{"formula": "Tl₂CeScSe₄", "sg": "P2/m", "xc": "r2SCAN+rVV10", "nearest-neighbour Sc–Se distance [Å]": 2.75, "nearest-neighbour Ce–Se distance [Å]": 2.94, "nearest-neighbour Tl–Se distance [Å]": 3.21}
{"formula": "Fe₂MnAl", "sg": "F4̄3m", "xc": "r²SCAN", "relative change in magnetic moment per unit volumetric strain, (dM/M)/(dV/V)": 0.53, "bulk modulus of elasticity [GPa]": 152}
{"formula": "HfIr₂Si₂", "sg": "I4/mmm", "xc": "r²SCAN", "V/N [Å³ per atom]": 15}
{"formula": "TmWO₄Br", "sg": "P1̄", "xc": "r²SCAN", "number of electrons in occupied 4p states per Br atom": 5.5, "occupied Br 4p band centre relative to the VBM [eV]": -1.31}
{"formula": "NaBi₂US₆", "sg": "R3", "xc": "r2SCAN+rVV10", "magnetic moment [Bohr magnetons per atom]": 0.1}
{"formula": "Hf2NiCu3", "sg": "P4mm", "xc": "r²SCAN", "relative change in magnetic moment per unit volumetric strain, (dM/M)/(dV/V)": 0.00, "bulk modulus of elasticity [GPa]": 155}
{"formula": "Sc₂Mg₂Ag₂CdTl", "sg": "P4̄m2", "xc": "r²SCAN", "CIE 1976 lightness": 69, "CIE 1976 a* coordinate": 10, "yellowness (b*)": -7, "C* value in CIELAB color space": 12}
{"formula": "DyOsB₄", "sg": "Pbam", "xc": "r²SCAN", "ε″ (interband, 0.5 eV)": 34, "ε″ (interband, 0.75 eV)": 23, "ε″ (interband, 1 eV)": 18, "ε″ (interband, 1.25 eV)": 17, "ε″ (interband, 1.5 eV)": 14, "ε″ (interband, 2 eV)": 11}